Task: estimate the r²SCAN result for near-interface O vacancy in Si4O5N2/Si(001) (1.9 Å into the amorphous Si4O5N2 from interface 1, total charge 0, reaction: among the atoms of Si-Si + H2O, a step that breaks Si-Si and O-H and forms Si-H and Si-H) (remark: one path at one site in one model; a more direct path may be much lower; not checked against measurements).
Answer: ΔE_TS vs. neutral site + H2O(g) 1.42 eV

Q: What does RPBE//rev-vdW-DF2 give for V4P3 [Cmcm, No. 63] (remark: not checked against measurements)?
A: The harmonic Gibbs free energy of formation at 200 °C from solid V and black phosphorus is -0.805 eV/atom, the harmonic Gibbs free energy of formation at 300 °C from solid V and black phosphorus is -0.797 eV/atom and the harmonic Gibbs free energy of formation at 400 °C from solid V and black phosphorus is -0.789 eV/atom.